First-principles data

Crystal  Space group  Case  Method  Remark  Result
SiO2 on (111) silicon  -  Si atom (bonded to 3 Si at 2.37 to 2.38 Å; 0.0 Å from the defect's centre; 0.3 Å into the Si from the interface) at a Si dangling bond (backed by three Si, a centre of the Pb family) (charge -1; 0.3 Å into the Si from the interface) in a stack  PBEsol ΔSCF on HSE06 geometries  atoms' shifts narrowly missed their lab check; one small model of the interface; the frozen core made Si's shifts 12% too large in test molecules  Si 2p BE shift vs. the same atom without the defect -1.31 eV; contribution of initial-state effects to the silicon 2p XPS shift compared with the same atom without the defect -1.07 eV; final-state relaxation contribution to the Si 2p BE shift vs. the same atom with no defect -0.24 eV
dissociative electron attachment to gas-phase NH2Cl yielding H⁻ and NHCl  -  -  r2SCAN-D4//ωB97X-D3(BJ)  not checked against measurements  thermochemical threshold Eth(0 K) 2.96 eV
cyclo[C(CH2CH3)CH2CH2CH2CH2]_ads → cyclo[C(CH2CH3)CH2CH2CH2CH]_ads + H_ads at the ruthenium (10-15) surface  -  -  harmonic transition-state theory on r2SCAN+rVV10//rev-vdW-DF2  the same calculation in rev-vdW-DF2 missed its lab check on barriers  lg(k_fwd/s⁻¹) at 200 °C 13.0; lg(k_fwd/s⁻¹) at 300 °C 13.1; lg(k_fwd/s⁻¹) at 400 °C 13.1; log10 of the reverse rate coefficient in s⁻¹ per surface site at 300 °C, for unit coverages of the reacting species 4.5
amorphous InGaZnO4 (cooled at 3 K/ps)  -  24 Zn atoms, defect-free, quenched sample 7  LAK on r2SCAN geometries  such values missed their lab check; a learned potential made the glass  mean absolute C_Q(⁶⁷Zn) (all sites) 21.4 MHz; mean absolute ⁶⁷Zn quadrupolar coupling constant C_Q over the 21 sites coordinated by 4 O atoms 22.2 MHz; mean absolute ⁶⁷Zn quadrupolar coupling constant C_Q over the 3 sites coordinated by 5 O atoms 15.8 MHz
gaseous tetramethyltin (SnMe4)  -  Sn atom (bonded to 4 C), isolated, in vacuum  PBEsol ΔSCF on r2SCAN+rVV10 geometries  its calibration, in a metal, may not carry over  Sn 3d5/2 binding energy (referenced to the vacuum level, calibrated to one measured line) 491.18 eV
pristine TiN(100)  -  WCl5 adsorbed on a full inhibitor layer of bis(dimethylamino)dimethylsilane (bound by SiMe2(NMe2)2 → SiC4H12N* + C2H6N*; 1.1 per nm²), less one molecule per cell,, 1.78 nm² supercell  r2SCAN+rVV10  not checked against measurements; its electronic state is in doubt  molecular adsorption energy (negative if bound) -6.09 eV
W adatom on freestanding pristine 1H-MoS2 monolayer, biaxially stretched by 4%  -  transition state for permeation through the layer  r2SCAN+rVV10  -  E_def of the sheet 5.73 eV
RuSi  Pm-3m  carbon trapped by the ruthenium vacancy, C with 2 Si and 3 Ru neighbors, incl. vacancy formation, μ_C from CH4 with H2 released, μ_Ru from pure Ru  PBEsol on rescaled r2SCAN geometries  not checked against measurements  solution energy without ZPE correction 5.88 eV; impurity solution energy after r2SCAN zero-point correction 5.36 eV